First-principles data

| compound | space group | method | result |
|---|---|---|---|
| C14 HfMn2 | P63/mmc | HSE | Hf spin magnetic moment ms 0.48 μ_B; Mn spin magnetic moment ms 4.13 μ_B |
| B2 HfCo | - | r²SCAN | Hf spin magnetic moment ms 0.18 μ_B; Co spin magnetic moment ms 1.44 μ_B |
| C15 HfCo2 | - | PBE0 | Hf spin magnetic moment ms 0.35 μ_B; Co spin magnetic moment ms 2.02 μ_B |
| cubic Laves phase HfZn2 | - | PBE+D3 | Hf spin magnetic moment ms 0.42 μ_B |